First-principles data

Formula	System	Functional	Remark	Result
Si3N4 (amorphous, surface NH2: 4.3 nm⁻², surface NH: 4.3 nm⁻²)	etch step (*N)SiF3 + HF(g) + H2O(g) → *NH + H2O(g) + SiF4(g) (HF breaking the last Si-N back bond, with H2O as the proton's relay; once the site has reacted with 2 HF), at the Si atom initially coordinated to three F at 1.58, 1.58 and 1.58 Å and one N at 1.67 Å, breaking the 1.67 Å bond, 1.16 nm² supercell	transition-state theory on rev-vdW-DF2//r2SCAN+rVV10	r2SCAN+rVV10 missed its lab check on barriers; a proton is already shared or passed in the adsorbed state; its edge-sharing tetrahedra may be unusually reactive; one patch of a glass that a learned potential made; one site of one small amorphous model; the surface is metastable, as it has a lower form	log10 k (k in s⁻¹, reaction from the adsorbed state, 25 °C) -11.5; log10 k (k in s⁻¹, reaction from the adsorbed state, 250 °C) -1.6; log10 k (k in s⁻¹, reaction from the adsorbed state, 600 °C) 3.6
amorphous GaZnO_x (Ga/Zn = 1/2)	Zn atom (bonded to 4 O at 1.91 to 2.15 Å), quenched sample no. 5, free of defects	LAK on r2SCAN geometries	such values missed their lab check; a learned potential made the glass; the sign means little, as η is near 1	C_Q (e²qQ/h) of ⁶⁷Zn 24.9 MHz